DFT results

cubic hafnium tungstate (HfW2O8) (P213) / r2SCAN meta-GGA / electron DOS mass m_de 11 m₀ / electron effective density of states (Nc) at room temperature 9.3e+20 cm^-3 / energy separation to the next conduction band 0.00 eV / effective mass (holes) 7.2 m₀ / hole density-of-states effective mass 11 m₀ / VB effective density of states at room temperature 9.6e+20 cm^-3
triclinic C10H12ClNO2 (P-1) / r2SCAN+rVV10 / electron DOS mass m_de 5.4 m₀ / electron effective density of states (Nc) at room temperature 3.1e+20 cm^-3 / energy separation to the next conduction band 0.05 eV / effective mass (holes) 5.7 m₀ / hole density-of-states effective mass 5.8 m₀ / VB effective density of states at room temperature 3.5e+20 cm^-3
orthorhombic NaTlCaCl4 (Imma) / r2SCAN+rVV10 / electron DOS mass m_de 3.9 m₀ / electron effective density of states (Nc) at room temperature 1.9e+20 cm^-3 / energy separation to the next conduction band 0.02 eV / effective mass (holes) 1.6 m₀ / hole density-of-states effective mass 5.6 m₀ / VB effective density of states at room temperature 3.3e+20 cm^-3
monoclinic Li3BiZn2O6 (C2/m) / r2SCAN meta-GGA / electron DOS mass m_de 0.50 m₀ / electron effective density of states (Nc) at room temperature 8.7e+18 cm^-3 / energy separation to the next conduction band 4.01 eV / effective mass (holes) 3.1 m₀ / hole density-of-states effective mass 7.3 m₀ / VB effective density of states at room temperature 4.9e+20 cm^-3
triclinic CdZn2(BO3)2 (P1) / r2SCAN meta-GGA / electron DOS mass m_de 0.41 m₀ / electron effective density of states (Nc) at room temperature 6.6e+18 cm^-3 / energy separation to the next conduction band 3.18 eV / effective mass (holes) 2.1 m₀ / hole density-of-states effective mass 2.7 m₀ / VB effective density of states at room temperature 1.1e+20 cm^-3
monoclinic Tl3TmBi2Te6 (C2/m) / r2SCAN+rVV10 / electron DOS mass m_de 0.42 m₀ / electron effective density of states (Nc) at room temperature 6.8e+18 cm^-3 / energy separation to the next conduction band 0.20 eV / effective mass (holes) 0.60 m₀ / hole density-of-states effective mass 1.0 m₀ / VB effective density of states at room temperature 2.5e+19 cm^-3
orthorhombic CsLuNiO3 (Cmcm) / r2SCAN+U / electron DOS mass m_de 6.1 m₀ / electron effective density of states (Nc) at room temperature 3.8e+20 cm^-3 / E(next same-spin CB) − E(lowest CB) 0.00 eV / effective mass (holes) 3.9 m₀ / hole density-of-states effective mass 4.1 m₀ / VB effective density of states at room temperature 2e+20 cm^-3
Li2MgN2H2 (Pbcn) / r2SCAN meta-GGA / electron DOS mass m_de 0.41 m₀ / electron effective density of states (Nc) at room temperature 6.5e+18 cm^-3 / energy separation to the next conduction band 1.03 eV / effective mass (holes) 1.3 m₀ / hole density-of-states effective mass 1.4 m₀ / VB effective density of states at room temperature 4.4e+19 cm^-3
orthorhombic BaSmCuSe2S (Cmcm) / r2SCAN+rVV10 / electron DOS mass m_de 0.56 m₀ / electron effective density of states (Nc) at room temperature 1.1e+19 cm^-3 / energy separation to the next conduction band 0.52 eV / effective mass (holes) 0.82 m₀ / hole density-of-states effective mass 0.87 m₀ / VB effective density of states at room temperature 2e+19 cm^-3
Na3GaF6 (P21/c) / r2SCAN meta-GGA / electron DOS mass m_de 0.57 m₀ / electron effective density of states (Nc) at room temperature 1.1e+19 cm^-3 / energy separation to the next conduction band 2.03 eV / effective mass (holes) 37 m₀ / hole density-of-states effective mass 30 m₀ / VB effective density of states at room temperature 4.1e+21 cm^-3
triclinic HgUBr6 (P-1) / r2SCAN+U / electron DOS mass m_de 11 m₀ / electron effective density of states (Nc) at room temperature 9e+20 cm^-3 / E(next same-spin CB) − E(lowest CB) 0.03 eV / effective mass (holes) 21 m₀ / hole density-of-states effective mass 15 m₀ / VB effective density of states at room temperature 1.4e+21 cm^-3
C12H16O2 (P-1) / r2SCAN+rVV10 / electron DOS mass m_de 3.7 m₀ / electron effective density of states (Nc) at room temperature 1.8e+20 cm^-3 / energy separation to the next conduction band 0.04 eV / effective mass (holes) 14 m₀ / hole density-of-states effective mass 9.1 m₀ / VB effective density of states at room temperature 6.9e+20 cm^-3
C15H10BF2NO (P-1) / r2SCAN+rVV10 / electron DOS mass m_de 7.7 m₀ / electron effective density of states (Nc) at room temperature 5.4e+20 cm^-3 / energy separation to the next conduction band 0.21 eV / effective mass (holes) 7.0 m₀ / hole density-of-states effective mass 8.2 m₀ / VB effective density of states at room temperature 5.9e+20 cm^-3
triclinic C11H12N2OS (P-1) / r2SCAN+rVV10 / electron DOS mass m_de 9.5 m₀ / electron effective density of states (Nc) at room temperature 7.3e+20 cm^-3 / energy separation to the next conduction band 0.10 eV / effective mass (holes) 11 m₀ / hole density-of-states effective mass 7.0 m₀ / VB effective density of states at room temperature 4.7e+20 cm^-3
ZnIn2Te2S2 (P1) / r2SCAN+rVV10 / electron DOS mass m_de 0.17 m₀ / electron effective density of states (Nc) at room temperature 1.8e+18 cm^-3 / energy separation to the next conduction band 0.98 eV / effective mass (holes) 0.48 m₀ / hole density-of-states effective mass 1.1 m₀ / VB effective density of states at room temperature 2.7e+19 cm^-3
rhombohedral LiBiIn4S8 (R3m) / r2SCAN meta-GGA / electron DOS mass m_de 0.17 m₀ / electron effective density of states (Nc) at room temperature 1.8e+18 cm^-3 / energy separation to the next conduction band 1.02 eV / effective mass (holes) 1.2 m₀ / hole density-of-states effective mass 5.4 m₀ / VB effective density of states at room temperature 3.1e+20 cm^-3
CsCdAuTe2 (Cmme) / r2SCAN+rVV10 / electron DOS mass m_de 1.5 m₀ / electron effective density of states (Nc) at room temperature 4.6e+19 cm^-3 / energy separation to the next conduction band 0.09 eV / effective mass (holes) 0.72 m₀ / hole density-of-states effective mass 0.88 m₀ / VB effective density of states at room temperature 2.1e+19 cm^-3
trigonal MgMnTeO6 (P-31c) / r2SCAN+U / electron DOS mass m_de 4.9 m₀ / electron effective density of states (Nc) at room temperature 2.7e+20 cm^-3 / E(next same-spin CB) − E(lowest CB) 0.00 eV / effective mass (holes) 3.7 m₀ / hole density-of-states effective mass 4.6 m₀ / VB effective density of states at room temperature 2.5e+20 cm^-3
monoclinic MgSn2Se4 (C2) / r2SCAN+rVV10 / electron DOS mass m_de 0.94 m₀ / electron effective density of states (Nc) at room temperature 2.3e+19 cm^-3 / energy separation to the next conduction band 2.05 eV / effective mass (holes) 0.68 m₀ / hole density-of-states effective mass 1.2 m₀ / VB effective density of states at room temperature 3.5e+19 cm^-3
monoclinic CsUV3O11 (P21/c) / r2SCAN+rVV10 / electron DOS mass m_de 5.5 m₀ / electron effective density of states (Nc) at room temperature 3.3e+20 cm^-3 / energy separation to the next conduction band 0.00 eV / effective mass (holes) 2.5 m₀ / hole density-of-states effective mass 4.5 m₀ / VB effective density of states at room temperature 2.4e+20 cm^-3
monoclinic Rb3NpF6 (P21/c) / r2SCAN meta-GGA / electron DOS mass m_de 0.34 m₀ / electron effective density of states (Nc) at room temperature 4.9e+18 cm^-3 / E(next same-spin CB) − E(lowest CB) 0.56 eV / energy distance to the bottom of the conduction band of opposite spin 0.11 eV / hole density-of-states effective mass 27 m₀ / VB effective density of states at room temperature 3.5e+21 cm^-3
monoclinic Rb2ThRe2N6 (C2/m) / r2SCAN meta-GGA / electron DOS mass m_de 1.6 m₀ / electron effective density of states (Nc) at room temperature 4.9e+19 cm^-3 / energy separation to the next conduction band 0.93 eV / effective mass (holes) 1.5 m₀ / hole density-of-states effective mass 2.1 m₀ / VB effective density of states at room temperature 7.5e+19 cm^-3
Rb2CuBr7 (I4/mmm) / r2SCAN+rVV10 / electron DOS mass m_de 1.1 m₀ / electron effective density of states (Nc) at room temperature 3.1e+19 cm^-3 / energy separation to the next conduction band 1.39 eV / effective mass (holes) 1.2 m₀ / hole density-of-states effective mass 8.6 m₀ / VB effective density of states at room temperature 6.3e+20 cm^-3
monoclinic LiSbS2 (C2/c) / r2SCAN meta-GGA / electron DOS mass m_de 1.1 m₀ / electron effective density of states (Nc) at room temperature 2.9e+19 cm^-3 / energy separation to the next conduction band 0.00 eV / effective mass (holes) 0.26 m₀ / hole density-of-states effective mass 0.28 m₀ / VB effective density of states at room temperature 3.8e+18 cm^-3